Within r2SCAN, V3RuRh6 in No. 11 is found to have a Fermi-level DOS projected onto V 3d orbitals (per eV per V atom) of 0.93, a Fermi-level DOS projected onto Ru 4d orbitals (per eV per Ru atom) of 0.74 and a Fermi-level DOS projected onto Rh 4d orbitals (per eV per Rh atom) of 0.50.